First-principles data

amorphous In-Ga-Zn oxide (In:Ga:Zn = 3:2:1), O atom (bonded to 1 In, 1 Ga and 1 Zn at 1.94 to 2.03 Å), defect-free, quenched sample 3
functional: DFT-r2SCAN
remark: such values missed their lab check; a learned potential made the glass
¹⁷O quadrupolar coupling constant C_Q: 3.74 MHz
electric-field-gradient (EFG) asymmetry η: 0.84

In-Ga-Zn oxide (amorphous, 1:1:2 metal atomic ratio), O atom (bonded to 2 In, 1 Ga and 1 Zn; 3.38 Å from the defect) at interstitial H (charge +1; as a hydroxyl; nearest metals Ga at 2.4 Å, Zn at 2.5 Å, Ga at 2.7 Å, Zn at 2.8 Å and In at 2.9 Å)
functional: LAK on r2SCAN geometries
remark: such values missed their lab check; a learned potential made the glass
¹⁷O quadrupolar coupling constant C_Q: -2.74 MHz

In-Ga-Zn oxide (amorphous, 1:1:4 metal atomic ratio), O atom (neighbours Ga at 1.93 Å (which has 5 O), Zn at 2.02 Å (5 O), Ga at 2.05 Å (5 O), In at 2.20 Å (5 O); 2.44 Å from the defect) at interstitial H (charge -1; as H on metal; nearest metals Zn at 1.8 Å, Ga at 1.8 Å, Zn at 2.2 Å, Zn at 2.5 Å and Zn at 2.7 Å)
functional: HSE06 on r2SCAN geometries
remark: such values missed their lab check; a learned potential made the glass; usually not the lowest form at this charge
¹⁷O quadrupolar coupling constant C_Q: 3.04 MHz
electric-field-gradient (EFG) asymmetry η: 0.34

In-Ga-Zn oxide (amorphous, 2:1:3 metal atomic ratio), O atom (bonded to 2 In and 1 Ga at 1.92 to 2.11 Å), melt-quench model no. 7, without defects
functional: HSE06 on r2SCAN geometries
remark: such values missed their lab check; a learned potential made the glass
¹⁷O quadrupolar coupling constant C_Q: 6.33 MHz